Formula; System; Theory; Remark; Result
MoI* dissociation to Mo* and I* on Mo(110) at a preadsorbed Si coverage of 14.3 nm⁻²; cell cross-section 1.12 nm^2; optB88-vdW//rev-vdW-DF2; "the same calculation in rev-vdW-DF2 missed its lab check on clean surfaces' barriers; the surface itself rearranges; the layer rearranges into a higher form than its reference, and a lower one may exist; the top lies below the separated reactants or products"; "reverse Ea relative to isolated adsorbed products -0.09 eV; ETS(covered) − ETS(clean), both relative to the gas phase 0.15 eV"
reaction Ti(C6H6)2* → Ti(C6H6)* + C6H6* on Si-terminated C54-TiSi2(111) precovered with 17.6 Si per nm²; cell cross-section 1.82 nm^2; r²SCAN+rVV10//rev-vdW-DF2; "the same calculation in rev-vdW-DF2 missed its lab check on clean surfaces' barriers; the surface itself rearranges; the layer rearranges into a lower form than its reference; an adsorbed state may be short-lived; the layer is metastable; DFT didn't follow the whole path"; reverse Ea relative to isolated adsorbed products 1.91 eV